bare W(110) slab, surface W atom (bonded to 10 W, and to N of the adsorbate; 0.1 Å above the adsorbate-free surface's top heavy atom; one of 4 alike) beside the adsorbed product of the step N2H4 → NH2* + NH2* (N2H4 dissociates at its N-N bond), areal coverage of 0.88 per square nanometer / r²SCAN ΔSCF on r²SCAN+rVV10 geometries (remark: its lab check passed, but had no case like this; the product may have lower forms) / W 4f7/2 core-level binding energy (CLBE, Fermi-level reference, aligned to one measured peak) 31.20 eV / W 4f7/2 chemical shift referenced to the substrate's own W 4f7/2 line -0.19 eV / initial-state term of ΔE_B(W 4f7/2) relative to the substrate line -0.05 eV / final-state (screening) contribution to the W 4f7/2 binding energy shift from the substrate line -0.14 eV